the Σ99 (557)[1-10] symmetric tilt grain boundary in rock-salt MgO was studied in r²SCAN, where its minimum Mg-Mg separation equals 2.55 angstrom, its smallest Mg-O interatomic separation equals 1.95 angstrom and its minimum O-O separation equals 2.60 angstrom.